First-principles data

1. bare, unpassivated (100) TiN, surface Ti atom (bonded to 5 N, and to Cl of the adsorbate; 0.1 Å above the adsorbate-free surface's top heavy atom; one of 2 alike) beside the adsorbed product of the step HfCl3* → HfCl2* + Cl* (earlier: HfCl4 dissociates at its bond to Cl), surface coverage 0.86 nm⁻²: PBEsol ΔSCF on r²SCAN+rVV10 geometries (remark: its lab check passed, but had no case like this; the product may have lower forms) Ti 2p3/2 CLS relative to the substrate component 0.47 eV
2. clean C54-TiSi₂(001), surface Ti atom (bonded to 2 H and 8 Si, and to C of the adsorbate; level with the adsorbate-free surface's top heavy atom) beside reacted Sn(NMe2)4 (split into C2H6NSn (on Si and Ti), 2 × C2H6N (on Ti) and C2H6N (on Si)), surface coverage 0.64 nm⁻²: RPBE ΔSCF on r²SCAN+rVV10 geometries (remark: its lab check passed, but had no case like this; the thin slab distorts; the surface is metastable, as it has a lower form; other products may be lower) Ti 2p3/2 CLS relative to the substrate component 0.46 eV
3. fluorinated (110) surface of rutile TiO₂ with 5.2 terminal and 5.2 bridging F atoms per nm², surface Ti atom (bonded to F and 5 O; 1.8 Å below the surface's top heavy atom; one of 6 alike): PBEsol ΔSCF on r²SCAN+rVV10 geometries (remark: its lab check passed, but had no case like this; one of several forms of this termination; the surface is metastable, as it has a lower form; less sure for a transition metal in a compound) Ti 2p3/2 CLS relative to the substrate component 0.31 eV
4. hydroxylated α-Al2O3(0001), with 15.3 bridging OH per nm², Ti atom (bonded to 4 O, and to O of the surface) of intact adsorbed Ti(OiPr)4, coverage 0.73 per nm²: HSE06 ΔSCF on r²SCAN+rVV10 geometries (remark: not checked against measurements; less sure, as electrons probably drifted into a level that the hole pulls down; less sure for a transition metal in a compound) core-level Ti 2p3/2 binding-energy shift (relative to Ti bonded to 4 O in gaseous Ti(OiPr)4) -0.23 eV
5. OH-terminated α-cristobalite SiO₂(101) bearing 4.9 single Si–OH groups per square nanometer, Ti atom (in C3H11HfO6Ti; bonded to 4 O) of the adsorbed product of the step Hf-O-H* + Ti(OMe)4 → Hf-O-Ti(OMe)3* + MeOH (earlier: HfCl4 binds at O-H and loses Cl as HCl, then H2O replaces the grafted group's Cl with OH, releasing HCl (three times)), surface coverage 0.61 nm⁻²: HSE06 ΔSCF on r²SCAN+rVV10 geometries (remark: not checked against measurements; the product may have lower forms; less sure for a transition metal in a compound) core-level Ti 2p3/2 binding-energy shift (relative to Ti bonded to 4 O in gaseous Ti(OMe)4) 0.72 eV
6. H/Si(100)-(2×1) (1 ML, one H per dimer atom), Ti atom (in C6H18N3Ti; bonded to 3 N, and to Si of the surface) of the adsorbed product of the step Si-H* + Ti(NMe2)4 → Si-Ti(NMe2)3* + HNMe2, surface coverage 0.85 nm⁻²: r²SCAN ΔSCF on r²SCAN+rVV10 geometries (remark: not checked against measurements; the product may have lower forms; less sure for a transition metal in a compound) core-level Ti 2p3/2 binding-energy shift (relative to Ti bonded to 4 N in gaseous Ti(NMe2)4) -0.29 eV, initial-state part of the Ti 2p3/2 shift (relative to Ti bonded to 4 N in gaseous Ti(NMe2)4) 1.23 eV, final-state (screening) part of the Ti 2p3/2 shift (relative to Ti bonded to 4 N in gaseous Ti(NMe2)4) -1.52 eV
7. non-crystalline Ta₂O₅ carrying 4.7 OH per nm² of surface, Ti atom (in C6H18N3Ti; bonded to 3 N, and to 3 O of the surface) of the adsorbed product of the step O-H* + Ti(NMe2)4 → O-Ti(NMe2)3* + HNMe2, surface coverage 0.79 nm⁻²: PBEsol ΔSCF on r²SCAN+rVV10 geometries (remark: not checked against measurements; one small patch, and a learned potential made the glass; the surface is metastable, as it has a lower form; the product may have lower forms; less sure for a transition metal in a compound) core-level Ti 2p3/2 binding-energy shift (relative to Ti bonded to 4 N in gaseous Ti(NMe2)4) 0.43 eV
8. Mo(110) surface with a 1/2 ML (2×1) oxygen overlayer in threefold sites, Ti atom (in C6H18N3Ti; bonded to 3 N, and to 2 O of the surface) of the adsorbed product of the step Ti(NMe2)4 → Ti(NMe2)3* + NMe2*, surface coverage 0.89 nm⁻²: PBEsol ΔSCF on r²SCAN+rVV10 geometries (remark: not checked against measurements; the product may have lower forms; less sure for a transition metal in a compound) core-level Ti 2p3/2 binding-energy shift (relative to Ti bonded to 4 N in gaseous Ti(NMe2)4, after adding the adsorbate-free surface's work function) 0.03 eV